First-principles data

With r²SCAN+rVV10, we obtain for Cl3IrO [P4_2/mnm, tetragonal] a total magnetic moment per atom of 0.00 μB/atom.
Calculations on Fe4Ni5Zn [Pmmm] with DFT (r2SCAN) yield a total magnetic moment per atom of 1.45 μB/atom.
With DFT (r2SCAN), we obtain for BaNi3S3 [P63/m] a total magnetic moment per atom of 0.00 μB/atom.
Calculations on Sc2Zn [Pnma, orthorhombic] with DFT (r2SCAN) yield a total magnetic moment per atom of 0.00 μB/atom.
With DFT (r2SCAN), we obtain for RuSrY3 [Pmma, orthorhombic] a total magnetic moment per atom of 0.16 μB/atom.
With DFT (r2SCAN), we obtain for Y4ZnSi3 [Pmm2] a total magnetic moment per atom of 0.12 μB/atom.
Calculations on HfPTi [Pnma, orthorhombic] with DFT (r2SCAN) yield a total magnetic moment per atom of 0.07 μB/atom.
Calculations on HfNSc [P3m1, trigonal] with DFT (r2SCAN) yield a total magnetic moment per atom of 0.11 μB/atom.
Calculations on Cl4EuLa3O4 [Pmm2, orthorhombic] with DFT (r2SCAN) yield a total magnetic moment per atom of 0.50 μB/atom.
With DFT (r2SCAN), we obtain for Co2Hf4Zn5 [P2/m, monoclinic] a total magnetic moment per atom of 0.00 μB/atom.
Calculations on MnNNi2Pt [P4/mmm, tetragonal] with DFT (r2SCAN) yield a total magnetic moment per atom of 0.13 μB/atom.
With DFT (r2SCAN), we obtain for CuGaMnZn [Pmmm, orthorhombic] a total magnetic moment per atom of 0.00 μB/atom.
With DFT (r2SCAN), we obtain for KO3RhSr [C2/m, monoclinic] a total magnetic moment per atom of 0.00 μB/atom.
Calculations on F4FrHg [C2/c, monoclinic] with DFT (r2SCAN) yield a total magnetic moment per atom of 0.00 μB/atom.
With DFT (r2SCAN), we obtain for FeLaN3 [P2_1/m, monoclinic] a total magnetic moment per atom of 0.00 μB/atom.
With DFT (r2SCAN), we obtain for CsLiRhF6 [P312] a total magnetic moment per atom of 0.11 μB/atom.